HISS gives TiRhPtCu in Pmmm, orthorhombic (under an applied pressure of 6 GPa) a density of states N(E) averaged over approximately EF ± 0.2 eV of 0.133 states/eV per atom.
TM predicts that Pt3Si in C2/m, monoclinic ((100) in-plane biaxial strain of -2%) has a density of states N(E) averaged over approximately EF ± 0.2 eV of 0.238 states/eV per atom.
r2SCAN predicts that Sb3Te2S2 in C2/m, monoclinic has a density of states N(E) averaged over approximately EF ± 0.2 eV of 0.434 states/eV per atom.
LDA predicts that MgLa3Ru in Pm-3m has a density of states N(E) averaged over approximately EF ± 0.2 eV of 0.923 states/eV per atom.
vdW-DF-C09 predicts that Cd4Bi2O in I4/mmm (on the lattice of Ca4Bi2O) has a density of states N(E) averaged over approximately EF ± 0.2 eV of 0.416 states/eV per atom.
r2SCAN gives YRuPO in P4/nmm, tetragonal ((001) in-plane biaxial strain of -1%) a density of states N(E) averaged over approximately EF ± 0.2 eV of 0.271 states/eV per atom, a strain energy per atom of 2.758 meV atom⁻¹ and a ⟨σ∥⟩ (tension positive) of -2.757 GPa.
PBEsol gives LaRuIrAsP in C222, orthorhombic a density of states N(E) averaged over approximately EF ± 0.2 eV of 0.470 states/eV per atom.
r2SCAN predicts that SiC in P-4m2, tetragonal has a density of states N(E) averaged over approximately EF ± 0.2 eV of 0.233 states/eV per atom.
r2SCAN gives Ru3Ni2 in R-3m, rhombohedral (keeping the Co3Ni2 lattice) a density of states N(E) averaged over approximately EF ± 0.2 eV of 1.032 states/eV per atom, a spin polarization P close to the Fermi level of -25.13 % and a maximum local spin moment of 0.504 Bohr magnetons.
vdW-DF2 gives NiCo3 in P4/mmm, tetragonal a density of states N(E) averaged over approximately EF ± 0.2 eV of 1.403 states/eV per atom, a spin polarization P close to the Fermi level of -79.32 % and a maximum local spin moment of 1.752 Bohr magnetons.
r2SCAN-L gives Fe6InSi in P-6m2, hexagonal a density of states N(E) averaged over approximately EF ± 0.2 eV of 0.609 states/eV per atom, a spin polarization P close to the Fermi level of -24.87 % and a maximum local spin moment of 2.362 Bohr magnetons.
BLYP gives AlGeSb in P-3m1, trigonal a density of states N(E) averaged over approximately EF ± 0.2 eV of 0.098 states/eV per atom.